PET-MAD-S 1.6 (machine-learned potential) run on B2NP (R3m, no. 160), (11-20) facet, 5.8 Å film finished: γ_surf = -0.38 J/m^2
BEEF-vdW run on Y2HfN3 (P-3m1), (11-20) surface, 10.0 Å film (remark: doubtful: it includes the strain energy of another functional's geometry) finished: γ_surf = 2.36 J/m^2
HSE06 run on ThPt2 (I4/mmm, no. 139), (001) facet, 21.5 Å film (remark: doubtful: it includes the strain energy of another functional's geometry) finished: γ_surf = 1.16 J/m^2
PBEsol run on BaScAuS3 (P2_1/m, no. 11), (010) facet, 3.9 Å film finished: γ_surf = 0.45 J/m^2
PET-OMat-S+D3(BJ) (machine-learned potential) run on In2AlAs3 (C2, no. 5), (100) facet, 12.6 Å film finished: γ_surf = 0.78 J/m^2
r2SCAN run on CsTlTe (P3m1), (11-20) surface, 9.9 Å film finished: γ_surf = 0.16 J/m^2
GAM run on La6PAs5 (C2/m, no. 12), (010) facet, 19.4 Å film (remark: doubtful: it includes the strain energy of another functional's geometry) finished: γ_surf = 0.91 J/m^2
HSE06 run on BaCa2Br6 (P-31m, no. 162), (11-20) facet, 7.4 Å film finished: γ_surf = 0.20 J/m^2
MS0 run on FrSnTe3 (P-1, no. 2), (001) facet, 7.1 Å film (remark: doubtful: it includes the strain energy of another functional's geometry) finished: γ_surf = 0.22 J/m^2
WC run on RbTlO (C2/m, no. 12), (110) facet, 10.6 Å film (remark: doubtful: it includes the strain energy of another functional's geometry) finished: γ_surf = 0.33 J/m^2
MACE-MPA-0 (machine-learned potential) run on LaAgOSe (P4/nmm, no. 129), (101) facet, 11.2 Å film finished: γ_surf = 0.73 J/m^2
PET-OMat-S (machine-learned potential) run on Zn2NI (Pnma), (100) surface, 9.5 Å film finished: γ_surf = 0.46 J/m^2
PET-MAD-S 1.6 (machine-learned potential) run on MgTi2C (R-3m, no. 166), (11-20) facet, 4.6 Å film finished: γ_surf = 2.30 J/m^2
PET-OMAD-S (machine-learned potential) run on CuPtSb (F-43m, no. 216), (110) facet, 10.7 Å film finished: γ_surf = 0.98 J/m^2
r²SCAN+D4 run on La5PSb4 (I4/mmm), (100) surface, 9.0 Å film finished: γ_surf = 1.06 J/m^2
HSE06 run on W2RuPt (I4/mmm, no. 139), (100) facet, 7.8 Å film (remark: doubtful: it includes the strain energy of another functional's geometry) finished: γ_surf = 3.57 J/m^2
PET-OMAD-S (machine-learned potential) run on Ba4N2HBr (R-3m), (11-20) surface, 4.0 Å film finished: γ_surf = 0.25 J/m^2
PBEsol run on Ti2NbAl3 (Cmmm, no. 65), (100) facet, 9.9 Å film finished: γ_surf = 1.90 J/m^2
PBEsol run on rock-salt GaN (Fm-3m, no. 225), (110) facet, 4.5 Å film finished: γ_surf = 2.24 J/m^2
HSE06 run on HfZrPd4In2 (P-6m2, no. 187), (11-20) facet, 8.9 Å film (remark: doubtful: it includes the strain energy of another functional's geometry) finished: γ_surf = 1.51 J/m^2
HSE06 run on K5H4F (Immm, no. 71), (100) facet, 3.9 Å film finished: γ_surf = 0.28 J/m^2
r2SCAN run on La3Au4Sn2 (C2/m), (010) surface, 7.0 Å film finished: γ_surf = 1.13 J/m^2
MACE-MPA-0 (machine-learned potential) run on CaLaCuTe3 (P21/m), (010) surface, 6.4 Å film finished: γ_surf = 0.59 J/m^2
r²SCAN+SOC run on YPdAuIn (F-43m), (110) surface, 9.6 Å film (remark: doubtful: it includes the strain energy of another functional's geometry) finished: γ_surf = 1.06 J/m^2
PET-MAD-S 1.6+D3(BJ) (machine-learned potential) run on Fr2NbSeBr5 (I4mm, no. 107), (100) facet, 3.8 Å film finished: γ_surf = 0.25 J/m^2
MACE-MPA-0 (machine-learned potential) run on MnFe3Ni2 (C2/m, no. 12), (001) facet, 15.6 Å film finished: γ_surf = 2.57 J/m^2
MACE-MPA-0 (machine-learned potential) run on SrAlSiH (P3m1), (11-20) surface, 16.8 Å film finished: γ_surf = 0.94 J/m^2
HSE06 run on HfCo4Ge6 (I-42m, no. 121), (001) facet, 8.5 Å film (remark: doubtful: it includes the strain energy of another functional's geometry) finished: γ_surf = 1.47 J/m^2
PBEsol run on HfTi2Se (Cmcm, no. 63), (110) facet, 9.9 Å film finished: γ_surf = 2.13 J/m^2
r2SCAN run on Zr3Sn (Pm-3m), (111) surface, 15.3 Å film finished: γ_surf = 1.45 J/m^2
PBEsol run on TaRu2Fe (Fm-3m, no. 225), (110) facet, 8.6 Å film finished: γ_surf = 2.78 J/m^2
r²SCAN+D3(BJ)-ATM run on SrNbO3 (Pnma), (001) surface, 11.3 Å film finished: γ_surf = 1.60 J/m^2